{"formula": "HgNa3F6", "sg": "No. 146", "case": "Au_{Hg}, 1 out of 4", "xc": "HSE12s", "remark": "doubtful: the average over energy may be far from the value at the Fermi level itself, and can even change the other way", "DOS within ~0.4 eV of E_F [states/eV per atom]": 0.331}
{"formula": "RuPdSrGe2", "sg": "No. 119", "case": "neutral V_{Ru}, supercell size: 25 atoms", "xc": "PBEsol", "DOS within ~0.4 eV of E_F [states/eV per atom]": 0.423}
{"formula": "Al4Cu2RhCo", "sg": "No. 35", "xc": "HSE06", "DOS within ~0.4 eV of E_F [states/eV per atom]": 0.084}
{"formula": "InFeCo2", "sg": "No. 71", "xc": "PBEsol", "DOS within ~0.4 eV of E_F [states/eV per atom]": 0.578, "spin polarization near the Fermi level [%]": -24.37, "Voigt–Reuss–Hill shear modulus [GPa]": 69.81, "modulus of elasticity (Hill average) [GPa]": 186.1, "largest local magnetic moment (spin contribution) [Bohr magnetons]": 2.840, "VRH Poisson's ratio": 0.333}
{"formula": "Y6SiTe3S2", "sg": "C2/m", "xc": "rev-vdW-DF2", "DOS within ~0.4 eV of E_F [states/eV per atom]": 0.385}
{"formula": "Al3Au7", "sg": "No. 186", "case": "Cd_{Al}, 1 out of 12", "xc": "r²SCAN+SOC", "DOS within ~0.4 eV of E_F [states/eV per atom]": 0.272}
{"formula": "CrTi3CN3", "sg": "No. 160", "case": "Sn_{Ti} (site 1 of 3), 16.7% Sn-doped", "xc": "vdW-DF-cx", "DOS within ~0.4 eV of E_F [states/eV per atom]": 0.343, "spin polarization near the Fermi level [%]": 3.80, "cell spin magnetic moment [Bohr magnetons]": 4.372, "largest local magnetic moment (spin contribution) [Bohr magnetons]": 2.352}
{"formula": "AlAg7", "sg": "No. 2", "case": "neutral B_{i}, supercell size: 24 atoms", "xc": "r2SCAN", "DOS within ~0.4 eV of E_F [states/eV per atom]": 0.246}
{"formula": "Sc5YSiSe3S2", "sg": "No. 8", "xc": "LDA", "DOS within ~0.4 eV of E_F [states/eV per atom]": 0.464}
{"formula": "Cu2PS4", "sg": "I-42m", "xc": "r2SCAN", "DOS within ~0.4 eV of E_F [states/eV per atom]": 0.691}
{"formula": "Al2Ag2La", "sg": "No. 139", "case": "Pb_{Ag}, 1 out of 10", "xc": "PBEsol", "DOS within ~0.4 eV of E_F [states/eV per atom]": 0.544}
{"formula": "Mo2W5Nb", "sg": "No. 12", "case": "neutral V_{W} (next to 2 Mo, 1 Nb and 5 W), supercell size: 24 atoms", "xc": "HISS", "DOS within ~0.4 eV of E_F [states/eV per atom]": 0.419}
{"formula": "Bi2O2Te (bismuth oxytelluride)", "sg": "No. 139", "case": "Mg_{Bi}, 5.56% Mg-doped", "xc": "PBEsol", "DOS within ~0.4 eV of E_F [states/eV per atom]": 0.129}
{"formula": "CaPtP", "sg": "P-3m1", "case": "neutral Ca vacancy, 54-atom cell", "xc": "r2SCAN", "DOS within ~0.4 eV of E_F [states/eV per atom]": 0.459}
{"formula": "hexagonal hafnium diboride", "case": "Cd_{Hf}, 1 out of 8", "xc": "rev-vdW-DF2", "DOS within ~0.4 eV of E_F [states/eV per atom]": 0.126}
{"formula": "SnIn2Au2Pd3", "sg": "No. 160", "xc": "HSE12s", "DOS within ~0.4 eV of E_F [states/eV per atom]": 0.297}